DFT results

BaZn(BO3)F in P-6; DFT-r2SCAN; bulk modulus K 92 GPa
BaHf(BO3)2 in R-3c, (10-14) face; DFT-r2SCAN; surface energy σ 0.78 J/m²
Cd3BeO4 in Pmn21, In on Cd's site; the study of a defect (r2SCAN, against HSE06's band edges); formation energy of the defect with the Fermi level at mid-gap, under growth conditions that favour it -1.28 eV; defect formation energy E_f (most stable site, E_F at mid-gap, growth conditions favoring the defect) -1.28 eV
olivine-type BeAl2O4, (121) face; r2SCAN+rVV10; ionisation energy 7.21 eV
La2HfSe5 in Pnma; r2SCAN+rVV10; bulk modulus K 75 GPa
Al27P26N in F-43m; B3LYP; mass per unit volume 2.32 g/cm3; formation energy with respect to competing phases 37 meV per atom
Sr3Al2O6 in P21/c; DFT-HSE06; calculated E_g^dir 5.65 eV; vs experimental value: Sr3Al2O6 (Pa-3): band gap = 6.3 eV
LaHBrF in R-3m; an estimate of Ce³⁺'s light (r2SCAN+U ΔSCF and a learned potential's force constants, scaled to measurement); estimated Ce³⁺ 5d→4f emission energy 3.59 eV
KScO2 in R-3m; DFT-r2SCAN; cell volume per atom 13.7 Å3/atom
SmNiSi3 in Cmmm, (131) face, spin-paired calculation; DFT-r2SCAN; surface energy σ 1.35 J/m²
Hf6Ni16Ge7 in Fm-3m, (110) surface; RPBE; E_ads of OH (RPBE) -1.83 eV; RPBE-calculated chlorine adsorption energy ΔE_Cl* -2.22 eV; RPBE adsorption energy difference ΔE_Cl − ΔE_OH -0.389 eV
KCd(CO3)F in P-6c2; r2SCAN+rVV10; energy of the self-trapped hole level above the valence band maximum 2.21 eV; E_ST (hole) 1.066 eV
Ba24Zr5WO36 in P-3; DFT-r2SCAN; mass per unit volume 6.20 g/cm3; formation energy with respect to competing phases 67 meV per atom; cohesive energy 5.87 eV per atom
MgPd in P4/mmm, no spin; DFT-r2SCAN; ΔE_f -0.72 eV per atom
orthorhombic MgSiN2, (120) face; r2SCAN+rVV10; surface energy σ 2.49 J/m²
BiNi2ScO6 in R3; r2SCAN+U; largest atomic magnetic moment 1.68 μ_B; saturation magnetisation μ_0M_s 0.00 T; energetic preference for ferromagnetism over the lowest-lying alternative ordering -27 meV per magnetic atom